First-principles data

crystal & symmetry & system & functional & density of states within about 0.4 eV of the Fermi level [states/eV per atom] \\
\hline
β-MoB2 & R-3m & Mo-site Ni, 1 in 8 & PBEsol & 0.369 \\
rhombohedral CuAl6 & R-3 & - & LDA & 0.399 \\